First-principles data

Within r2SCAN, CuRaP₂O₇ [P1̄] is found to have an electron effective mass of 25.00 electron masses.

Cr₂Tl₃KO₈ [P3̄m1] was studied in r2SCAN, where its electron effective mass equals 1.70 electron masses.

RuHgKCl₆ [P312] was studied in r²SCAN+rVV10, where its electron effective mass equals 4.20 electron masses.

Tb₃Rb₃TeS₈ [R3̄m] was studied in r²SCAN+rVV10, where its electron effective mass equals 0.51 electron masses.

Pu₂CaK₃O₉ [P3̄m1] was studied in r2SCAN, where its electron effective mass equals 5.20 electron masses.

Within r²SCAN+rVV10, N₂H₆B₂F₈ [P1̄] is found to have an electron effective mass of 1.70 electron masses.

Within r2SCAN, PuRhCdO₆ [P3̄1c] is found to have an electron effective mass of 7.40 electron masses.

CuYOS [P2₁] was studied in r2SCAN, where its electron effective mass equals 0.79 electron masses.